Simulation summary

Ga6P5As in P-4m2, Se substituting for P (site 3 of 3), 1 in 20 / MACE-MPA-0+D3(BJ) (machine-learned potential) / substitutional energy: -0.06 eV
tetragonal TaPO5 in P4/nmm, tetragonal, As substitutional on P (As_P), 1/8 substitution / rev-vdW-DF2 (remark: doubtful: it includes the strain energy of another functional's geometry) / substitutional energy: 4.40 eV